formula  symmetry  theory  remark  result
MgIr2Al  Fm-3m  GGA-PBEsol  -  density 13.09 g/cm³; states at Fermi level 0.27 per eV per atom
hexagonal KZr2Te3  P-6m2  r²SCAN  the magnetic order is undecided  magnetic moment 0.18 μB/atom
tetragonal Zr2TcH2  I4/mmm  r²SCAN  -  theoretical band gap 0.00 eV
Li2AuGe  F-43m  r²SCAN  -  magnetic moment 0.00 μB/atom
orthorhombic TlPbTeI  Cmc2_1  r²SCAN+rVV10  without LO-TO splitting  highest zone-center phonon 109 cm-1
cubic Rb2NaSbF6  Fm-3m  r²SCAN  -  theoretical gap's slope with the logarithm of the volume -0.66 eV; gap's slope with pressure 16.3 meV per GPa; theoretical least direct gap's slope with the logarithm of the volume -0.68 eV
rhombohedral cesium triiodogermanate  R3m  r²SCAN+rVV10  -  theoretical Kane energy of the transition across the least direct gap 3.33 eV; theoretical height of the onset of absorption above the band gap 0.18 eV
tetragonal ZrBeSi  I4_1md  GGA-PBEsol  -  phonon-limited resistivity at 300 K along the best direction 12.88 μΩ cm; ratio of the highest to the lowest resistivity by direction 1.00; phonon-limited resistivity at 77 K by Ziman's formula 1.09 μΩ cm; rise of the phonon-limited resistivity with temperature at 300 K 0.43 % per K; Drude lifetime of the electrons at 300 K 90.8 fs; plasma energy in PBEsol 2.04 eV
orthorhombic Mg3ZnO4  Cmmm  HSE  -  theoretical band gap 5.29 eV
hexagonal ThFe3Ni2  P6/mmm  r²SCAN  -  spin polarisation of the current 23 %; lowest plasma frequency of any direction 3.53 eV; highest plasma frequency of any direction 4.07 eV; resistivity times mean free path 12.9 10⁻¹⁶ Ω m²; resistivity times mean free path, along the best axis 12.3 10⁻¹⁶ Ω m²; resistivity times mean free path, along the worst axis 14.4 10⁻¹⁶ Ω m²
hexagonal YRu3B2  P6/mmm  r²SCAN  -  width of the hyperbolic range of photon energy 0.00 eV; chroma C* 11; lightness L* 73; redness a* 11; yellowness b* 1; least plasma energy over polarisations 3.89 eV
orthorhombic Dy3Hg3Sn2  Cmcm  a learned potential, at 300 K with vibrations, on a structure that the potential relaxed and DFT didn't  -  volume at 300 K with vibrations by a learned potential 24.66 Å³ per atom